compound; system; method; remark; (0/1-) charge transition level below the CBM [eV]; (1-/2-) charge transition level below the CBM [eV]; (0/1-) charge transition level above the VBM [eV]; (1-/2-) charge transition level above the VBM [eV]
interstitial O in amorphous In-Ga-Zn oxide (In:Ga:Zn = 3:1:1); at a site where it rests at charge 0 as a peroxide ion, with O bonded to Zn at 2.00 Å, In at 2.19 Å, In at 2.21 Å, and O bonded to In at 2.33 Å, In at 2.42 Å, Zn at 2.50 Å, In at 2.55 Å; r²SCAN; "a learned potential made the glass; not checked against measurements, and a related check on crystals missed; a single hole may be bound too weakly; one site in one model"; 0.51; 0.44; 0.55; 0.62